DFT results

IrPt2Al3 (space group P4/mmm, no. 123) was studied in r2SCAN, where its permittivity at 633 nm (ε1) equals -3.9 and its permittivity at 633 nm (ε2) equals 9.1.
Within r2SCAN, Ca2AgAu4Ga3 (space group P-4m2, no. 115) is found to have a permittivity at 633 nm (ε1) of -15 and a permittivity at 633 nm (ε2) of 12.
cerium monosilicide (space group Pnma, no. 62) was studied in r2SCAN, where its permittivity at 633 nm (ε1) equals 6.1 and its permittivity at 633 nm (ε2) equals 15.
Within r2SCAN, Ca2Pt5Ga4 (space group Fmmm, no. 69) is found to have a permittivity at 633 nm (ε1) of -7.3 and a permittivity at 633 nm (ε2) of 13.
ScHfRuRh (space group P4mm, no. 99) was studied in r2SCAN, where its permittivity at 633 nm (ε1) equals -1.9 and its permittivity at 633 nm (ε2) equals 15.
Within r2SCAN, La2NS (space group R-3m, no. 166) is found to have a permittivity at 633 nm (ε1) of 0.99 and a permittivity at 633 nm (ε2) of 1.1.
palladium(II) selenide (space group P63/mmc, no. 194) was studied in r2SCAN, where its permittivity at 633 nm (ε1) equals -15 and its permittivity at 633 nm (ε2) equals 12.
Within r2SCAN, Sc4SiC2S (space group P-6m2) is found to have a permittivity at 633 nm (ε1) of 5.6 and a permittivity at 633 nm (ε2) of 14.
Ti2WB6 (space group P6/mmm, no. 191) was studied in r2SCAN, where its permittivity at 633 nm (ε1) equals -8.3 and its permittivity at 633 nm (ε2) equals 18.
Within r2SCAN, MgNi4Cu (space group F-43m, no. 216) is found to have a permittivity at 633 nm (ε1) of -10 and a permittivity at 633 nm (ε2) of 17.
VCrFeAl (space group F-43m, no. 216) was studied in r2SCAN, where its permittivity at 633 nm (ε1) equals 15 and its permittivity at 633 nm (ε2) equals 26.
Within r²SCAN+rVV10, BiSn5Se6 (space group C2/m, no. 12) is found to have a permittivity at 633 nm (ε1) of 13 and a permittivity at 633 nm (ε2) of 42.